DFT results

Crystal & Symmetry & System & Method & Remark & Result \\
\hline
B1 K2 Na1 P2 & #12 & - & r²SCAN + spin-orbit coupling & - & undoped Seebeck coefficient α at 900 K (scattering rate ∝ DOS) 46 uV/K \\
Bi1 Co1 La3 & #65 & - & r²SCAN+rVV10 & - & magnetization M 0.00 Bohr magnetons per atom \\
Cu1 Nd2 O14 S2 Te2 & #2 & absolute temperature 300 K & r2SCAN & - & four-phonon share of heat-carrying phonon scattering in per cent 7; wave-like tunneling share of κ$_L$ in percent 10 \\
Ni1 Pt6 Ru1 & #12 & - & r²SCAN + spin-orbit coupling & - & MAE density 0.74 MJ/m³; MCA energy 0.27 meV per magnetic atom; anisotropy field 4.3 T; magnetic hardness parameter 2.23; theoretical maximum energy product 37 kJ/m³ \\
BAs(111)B (F$\bar{4}$3m)/BeS(111)A (F$\bar{4}$3m) interface, fit 4 & - & - & r²SCAN+rVV10 with dielectric-dependent hybrid r²SCAN band edges & not checked against measurements & CBO (BAs relative to BeS) -0.71 eV \\
Ti6CrRu5 & Immm & - & r²SCAN + spin-orbit coupling & - & Cr orbital moment for magnetization along the c axis 0.004 μ_B; orbital contribution to the Cr magnetic moment with spins oriented along the a axis 0.004 μ_B \\
HfIrAuZn & I-4m2 & 197Au Mössbauer spectrum & r2SCAN & - & Mössbauer quadrupole splitting of gold 0.57 mm/s; gold electric field gradient (V$_{zz}$) 5.37 ×10²¹ V/m²; asymmetry parameter η of the Au EFG tensor 0.00 \\
altaite (lead telluride) & - & Vac$_{\mathrm{Te}}$ center & HSE06 & further charges may be stable & (2+/0) charge transition level above the VBM 0.87 eV; (2+/0) charge transition level below the CBM 0.28 eV \\
Cr1 K1 S4 Zr1 & #6 & - & r²SCAN + spin-orbit coupling & - & MAE density 0.013 MJ/m³; MCA energy 0.014 meV per magnetic atom \\
FeB-type manganese monoboride & - & - & r²SCAN + spin-orbit coupling & - & m$_{orb}$(Mn) for M ∥ b 0.023 μ_B; orbital contribution to the Mn magnetic moment with spins oriented along the a axis 0.021 μ_B \\
Nb2CoRh & P4/mmm & - & r²SCAN + spin-orbit coupling & - & MAE density 0.19 MJ/m³; MCA energy 0.073 meV per magnetic atom \\
MnRh5Pt6 & Immm & - & r2SCAN & - & asymmetry parameter η of the Mn EFG tensor 0.43 \\
BaSrCu2S2F2 & P4mm & - & r²SCAN + spin-orbit coupling & - & intrinsic carrier concentration n$_i$ at T = 900 K 6.9e+14 cm^-3 \\
Ba6 Cu1 Pt1 & #148 & - & r2SCAN & - & copper electric field gradient (V$_{zz}$) 0.54 ×10²¹ V/m²; asymmetry parameter η of the Cu EFG tensor 0.00; unsigned quadrupole coupling constant (QCC) of Cu 2.90 MHz; highest Cu NQR frequency 1.45 MHz \\
Al3 Ga1 La4 & #25 & - & r2SCAN & - & E$_{hull}$ 37 meV per atom; D(E$_F$) 0.62 per eV per atom; bare electronic specific heat coefficient γ 11.60 mJ/(mol K²) \\
PtIn & P63/mmc & - & r2SCAN & - & platinum electric field gradient (V$_{zz}$) -39.1 ×10²¹ V/m²; asymmetry parameter η of the Pt EFG tensor 0.00 \\
Fe2 Ir1 Pt6 & #69 & - & r²SCAN + spin-orbit coupling & - & Fe orbital moment for magnetization along the c axis 0.066 μ_B; m$_{orb}$(Fe) for M ∥ b 0.088 μ_B \\
LaInO$_3$(110) (Pnma)/GeO$_2$(10$\bar{1}$0) (P3$_1$21) interface & - & - & r²SCAN+rVV10 with HSE06 band edges & - & VBO (LaInO$_3$ relative to GeO$_2$) 1.38 eV; CBO (LaInO$_3$ relative to GeO$_2$) 0.30 eV \\
CdI$_2$/PbI$_2$ heterobilayer & - & - & r²SCAN+rVV10 with HSE06 band edges & - & CBO (CdI$_2$ relative to PbI$_2$) 0.776 eV \\
Au1 Ba8 Sb5 & #82 & - & r²SCAN+rVV10 & - & gold electric field gradient (V$_{zz}$) -0.90 ×10²¹ V/m²; asymmetry parameter η of the Au EFG tensor 0.00; unsigned quadrupole coupling constant (QCC) of Au 11.9 MHz; highest Au NQR frequency 5.93 MHz \\
6H-cadmium iodide & #156 & free carriers (electrons) & HSE06 + spin-orbit coupling & - & thermoelectric power (TEP) at 900 K with doping of 1e+18 per cubic centimetre -664 uV/K; thermoelectric power (TEP) at 900 K with doping of 1e+19 per cubic centimetre -466 uV/K; thermoelectric power (TEP) at 900 K with doping of 1e+20 per cubic centimetre -273 uV/K; thermoelectric power (TEP) at 900 K with doping of 1e+21 per cubic centimetre -112 uV/K \\
Ta$_{28.57}$O$_{71.43}$ glass & - & Ag$_{\mathrm{Ta}}$ center, ⟨…⟩ over sites & HSE06 & this method missed its lab check; a learned potential made the glass & vertical defect level above E$_v$, charge state -1 to -2 3.75 eV; vertical charge transition level below the CBM, charge -1 to -2 1.10 eV; vertical defect level above E$_v$, charge state -2 to -1 0.82 eV; vertical charge transition level below the CBM, charge -2 to -1 4.02 eV; vertical defect level above E$_v$, charge state -3 to -2 0.84 eV; vertical charge transition level below the CBM, charge -3 to -2 4.05 eV \\
Au1 F1 Ni1 & #31 & - & r2SCAN & - & unsigned quadrupole coupling constant (QCC) of Au 311 MHz; highest Au NQR frequency 157 MHz \\
Ba3 O9 Sc4 & #166 & Ba$_{\mathrm{Sc}}$ center, 6c site at fractional coordinates (0, 0, 0.16), growth optimized for forming this defect & r²SCAN with HSE06 band edges & further charges may be stable & defect formation energy E^f for a mid-gap Fermi level 1.56 eV \\
Bi2 Ge1 O5 & #36 & Sn$_{\mathrm{Bi}}$ center, optimal growth conditions for forming the defect & r²SCAN with HSE06 band edges & - & formation energy at the VBM for charge state +1 -0.48 eV \\
Al1 Nb2 Pt1 & #123 & - & r2SCAN & - & platinum electric field gradient (V$_{zz}$) -20.7 ×10²¹ V/m²; asymmetry parameter η of the Pt EFG tensor 0.00 \\
Ba1 Ge2 O7 Ti1 & #5 & - & r2SCAN & - & √⟨u_a²⟩ of Ge at 298 K 0.065 Å; RMS atomic displacement (Ge, b axis, 298 K) 0.071 Å; u$_{rms}$ of Ge along c at 298 K 0.063 Å; √⟨u_a²⟩ of O at 298 K 0.096 Å; RMS atomic displacement (O, b axis, 298 K) 0.092 Å; u$_{rms}$ of O along c at 298 K 0.094 Å \\
hafnium oxysulfide & #198 & Nb$_{\mathrm{Hf}}$ center, optimal growth conditions for forming the defect & r²SCAN with HSE06 band edges & - & formation energy at the VBM for charge state +1 -0.82 eV; formation energy at the VBM for charge state 0 1.44 eV; formation energy at the VBM for charge state -1 4.13 eV \\
C2 Lu1 O6 Tl1 & #15 & - & r2SCAN & - & √⟨u_a²⟩ of Tl at 298 K 0.136 Å; RMS atomic displacement (Tl, b axis, 298 K) 0.119 Å; u$_{rms}$ of Tl along c at 298 K 0.182 Å; √⟨u_a²⟩ of Lu at 298 K 0.085 Å; RMS atomic displacement (Lu, b axis, 298 K) 0.076 Å; u$_{rms}$ of Lu along c at 298 K 0.105 Å \\
Al2 Fe3 Mn1 & #65 & - & r²SCAN + spin-orbit coupling & - & Mn orbital moment for magnetization along the c axis 0.015 μ_B; Al orbital moment for magnetization along the c axis 0.000 μ_B; orbital contribution to the Mn magnetic moment with spins oriented along the a axis 0.022 μ_B; orbital contribution to the Al magnetic moment with spins oriented along the a axis -0.002 μ_B \\
SrRu$_{1.5}$Sb$_{0.5}$O$_6$ & #162 & chemically disordered alloy & HSE06 & - & calculated band gap E$_g$ 2.27 eV \\
Ga1 S5 Sr2 Y1 & #36 & - & r2SCAN & - & root-mean-square displacement of Sr along one axis at 298 K 0.107 Å; root-mean-square displacement of Y along one axis at 298 K 0.089 Å; root-mean-square displacement of Ga along one axis at 298 K 0.096 Å; root-mean-square displacement of S along one axis at 298 K 0.097 Å \\